Calculated properties

With r2SCAN+rVV10//rev-vdW-DF2, we obtain for the reaction Ru(cymene)(chd)* → Ru(cyclo[CH2CHCHCHCHCH])(cymene)* + H* on Ru(10-15) precovered with 5.9 CO per nm² (1.69 nm² cell, chd: 1,3-cyclohexadiene, cymene: p-cymene) (remark: the same calculation in rev-vdW-DF2 missed its lab check on clean surfaces' barriers; an adsorbate's ring lies on the surface, and has nearly left its metal; the barrier may be too high, as the path starts above the reactants' lowest state) a forward activation barrier from the adsorbed reactant of 0.36 eV.

With rev-vdW-DF2, we obtain for the H-transfer step from adsorbed CH$_{3}$CH(CH$_{3}$)OH to the Pt(111) surface, CH$_{3}$CH(CH$_{3}$)OH* → CH$_{3}$CH(CH$_{3}$)O* + H* (remark: this method missed its lab check) a forward activation barrier from the adsorbed reactant of 0.82 eV and a transition-state energy relative to the gas-phase reactant of 0.07 eV.

With r2SCAN+rVV10//rev-vdW-DF2, we obtain for the reaction AlH3(N(CH3)3)* → AlH2(N(CH3)3)* + H* on Al-terminated RuAl(100) precovered with 7.4 CO per nm² (A = 1.07 nm²) (remark: the same calculation in rev-vdW-DF2 missed its lab check on clean surfaces' barriers) a forward activation barrier from the adsorbed reactant of 1.15 eV, a transition-state energy relative to the gas-phase reactant of -1.57 eV and a ΔE$_{TS}$ relative to the clean surface (gas-phase reference for both) of -0.25 eV.

With RPBE//rev-vdW-DF2, we obtain for RuO$_{4}$* → RuO$_{3}$* + O* on Ru/Si-terminated CsCl-type RuSi(110) with 6.2 Cl/nm² preadsorbed (A = 0.97 nm²) (remark: the surface itself rearranges; the layer rearranges into a higher form than its reference, and a lower one may exist; the saddle has no imaginary mode on a rigid slab; the search may have missed a lower arrangement of the layer) a forward activation barrier from the adsorbed reactant of 0.02 eV.

With RPBE//rev-vdW-DF2, we obtain for the reaction NH3* → NH2* + H* on Mo(321) precovered with 14.4 NH per nm² (1.11 nm² cell) (remark: the search may have missed a lower arrangement of the layer) a forward activation barrier from the adsorbed reactant of 0.61 eV, an activation barrier for the back reaction starting from separately adsorbed products of 1.82 eV and a ΔE$_{TS}$ relative to the clean surface (gas-phase reference for both) of 0.49 eV.

With r2SCAN+rVV10//rev-vdW-DF2, we obtain for the reaction Cu(hfac)(cod)* → Cu(cyclo[CH2CH2CHCHCH2CHCHCH])(hfac)* + H* on Al-terminated θ-CuAl2(001) precovered with 1.6 hfac per nm² (1.83 nm² cell, cod: 1,5-cyclooctadiene, hfac: hexafluoroacetylacetonate) (remark: the same calculation in rev-vdW-DF2 missed its lab check on clean surfaces' barriers; the surface itself rearranges; the layer rearranges into a higher form than its reference, and a lower one may exist; an adsorbed state may be short-lived; it may split as it lands; the barrier may be far too high, as the path may not begin at the reactant's lowest pose; the barrier may be too low, as DFT didn't follow the whole path) a forward activation barrier from the adsorbed reactant of 2.11 eV.

With rev-vdW-DF2, we obtain for surface decomposition of Al(CH$_{3}$)Cl$_{2}$* to Al(CH$_{3}$)Cl* + Cl* on the Al termination of NiAl(100) (remark: this method missed its lab check) a forward activation barrier from the adsorbed reactant of 0.24 eV and a transition-state energy relative to the gas-phase reactant of -2.33 eV.

With rev-vdW-DF2, we obtain for the reaction RhCl(PF3)2* → RhCl(PF3)* + PF3* on Rh(211) precovered with 11.2 B per nm² (1.78 nm² cell) (remark: this method missed its lab check on clean surfaces' barriers; the surface itself rearranges; a bond is so stretched that an adsorbate may be little more than its pieces; it may split as it lands) a forward activation barrier from the adsorbed reactant of 0.08 eV.